Simulation summary

formula  space group  case  theory  remark  result
K₂LaNb₅O₁₅  P4/mbm  -1.2% biaxial strain parallel to (001)  PBEsol  -  lowest optical phonon at the zone centre (negative if imaginary) -208.5 cm⁻¹; mean electronic relative permittivity 6.008; long-wavelength refractive index (mean over directions) 2.451; birefringence (extraordinary less ordinary index) 0.075
PtCo₄Pd  P3m1  -  PET-OMat-S (machine-learned potential)  -  lowest optical phonon at the zone centre (negative if imaginary) 47.76 cm⁻¹
BaAl2S4  I422  -  PBEsol  -  lowest optical phonon at the zone centre (negative if imaginary) 45.62 cm⁻¹
CClN  Pmmn  -  r²SCAN+D3(BJ)  -  lowest optical phonon at the zone centre (negative if imaginary) 70.41 cm⁻¹
Ca₄Zr₃O₁₀  I4/mmm  -  rigid-ion Morse (force field)  -  lowest optical phonon at the zone centre (negative if imaginary) -97.75 cm⁻¹
YCuO₃  R-3c  -  PBEsol  -  lowest optical phonon at the zone centre (negative if imaginary) 29.54 cm⁻¹
RbUO3  Pm-3m  -  r2SCAN  doubtful  lowest optical phonon at the zone centre (negative if imaginary) 114.4 cm⁻¹
IrPt₆Ag₃  P3m1  -  MACE-MPA-0 (machine-learned potential)  -  lowest optical phonon at the zone centre (negative if imaginary) 13.03 cm⁻¹
Co2WGe2  I4/mmm  -  PBEsol  -  lowest optical phonon at the zone centre (negative if imaginary) 82.11 cm⁻¹
Cu5Zn4Tl  P4/mmm  -  PET-OMAD-S (machine-learned potential)  -  lowest optical phonon at the zone centre (negative if imaginary) 38.82 cm⁻¹
B₇N₃P₃As  Imm2  -  PET-OMAD-S (machine-learned potential)  -  lowest optical phonon at the zone centre (negative if imaginary) 141.3 cm⁻¹
Sm₂Ir₃PdSi₄  P-4m2  -  SevenNet-0 (machine-learned potential)  -  lowest optical phonon at the zone centre (negative if imaginary) 45.37 cm⁻¹